Simulation summary

formula, system, functional, remark, net s spin on the atom (in its PAW sphere) [electrons]
amorphous Ga-Zn mixed oxide with a molar Ga-to-Zn ratio of 1:2, "H atom (neighbours Zn at 1.73 Å (which has 4 O), Zn at 1.92 Å (4 O); nearest O at 2.49 and 2.51 Å) with the most spin in its sphere at interstitial H (charge 0; as H on metal; nearest metals Zn at 1.7 Å, Zn at 1.9 Å, Zn at 2.9 Å, Zn at 3.0 Å and Ga at 3.1 Å)", LAK on r²SCAN geometries, a learned potential made the glass; this form is never the stable one in HSE06, 0.170